Computed values

formula & space group & case & functional & result \\
\hline
MoSi$_{2}$ & #62 & (102) slab, slab: large & r²SCAN & E$_{ads}$ of H$_{2}$O (r2SCAN) -0.50 eV; E$_{ads}$ of NH$_{3}$ (r2SCAN) -0.99 eV; ΔE$_{ad}$(H$_{2}$O) − ΔE$_{ad}$(NH$_{3}$) from DFT with r²SCAN 0.50 eV \\
CoB & #63 & (111) slab, slab: large & r²SCAN & E$_{ads}$ of H$_{2}$O (r2SCAN) -0.58 eV; ΔE$_{ad}$(H$_{2}$O) − ΔE$_{ad}$(NH$_{3}$) from DFT with r²SCAN 0.49 eV \\